Calculated properties

Calculations on Ru2AgCu5 in No. 156 with HSE06 yield a theoretical band gap Eg of 0.00 eV.